DFT results

| Crystal | System | Method | Remark | Result |
|---|---|---|---|---|
| an O vacancy near the interface of La-doped HfO2/SiO2 on Si(001) | 0.3 Å into the amorphous SiO2 from interface 3, the second interface of SiO2 with HfO2, total charge 0, reaction: the O vacancy + H2 → 2 H on its cations | r2SCAN+rVV10 | one path at one site in one model; not checked against measurements | Ea,fwd 0.13 eV; activation energy for the reverse reaction, Ea,r 1.23 eV; reaction energy -1.10 eV |
| dangling bond of Si3≡Si• type near the Si(001)/HfO₂ interface | 0.7 Å into the Si from interface 2, the lower (001) face of Si against HfO2, total charge 0, reaction: Si• + H2S → Si-SH + H | r2SCAN+rVV10 | one path at one site in one model; a route with other bond changes is lower; the released atom ends up bonded, not free; the reactants have a lower arrangement; not checked against measurements | Ea,fwd 0.20 eV |
| SiO₂ on a Si(001) substrate (model #3) | Si dangling bond (backed by three Si, a centre of the Pb family) near the interface, 0.9 Å into the Si from interface 1, total charge 0, reaction: Si-H + HF → Si-F + H2 | r2SCAN+rVV10 | one path at one site in one model; not checked against measurements | Ea,fwd 1.53 eV |
| regular O atom near the interface of Al2O3 on cation-terminated In0.5Ga0.5As(001) | 0.5 Å into the amorphous Al2O3 from interface 1, the upper cation-terminated (001) face of In0.5Ga0.5As against Al2O3, total charge +1, reaction: H in a bond of the channel → H on the interface's O | r²SCAN | one path at one site in one model; the bonds that change differ from those named; not checked against measurements | Ea,fwd 0.84 eV |
| a Si dangling bond (backed by three O) near the interface of SiO2 on Si0.5Ge0.5(001) strained to Si | 3.6 Å into the amorphous SiO2 from interface 2, total charge 0, reaction: Si-H + H′2 → Si-H′ + HH′ | HSE06 | one path at one site in one model; an end point may not be fully relaxed; this method missed its lab check | Ea,fwd 2.34 eV; activation energy for the reverse reaction, Ea,r 2.60 eV; reaction energy -0.27 eV |
| a regular Si-N bond near the interface of nitrided SiO2 on the polar faces of 4H-SiC | 1.2 Å into the 4H-SiC from interface 2, the C face, (000-1), of 4H-SiC against nitrided SiO2, total charge 0, reaction: Si-N + H2 → Si-H + H-N | r2SCAN+rVV10 | one path at one site in one model; not checked against measurements | Ea,fwd 1.81 eV; activation energy for the reverse reaction, Ea,r 0.68 eV; reaction energy 1.14 eV |